Within LAK on r2SCAN geometries, a Ga atom (bonded to 5 O; 3.23 Å from the defect) at an O vacancy holding two H (charge +2; as one H on metal and a hydroxyl; the missing O was bonded to 1 In and 3 Ga; nearest metals Ga at 1.9 Å, Ga at 2.2 Å, Ga at 2.3 Å, In at 2.5 Å and Ga at 3.6 Å) in a-InGaO (In:Ga = 1:5) (remark: such values missed their lab check; a learned potential made the glass) is found to have a gallium-71 quadrupolar coupling C_Q of -7.8 MHz.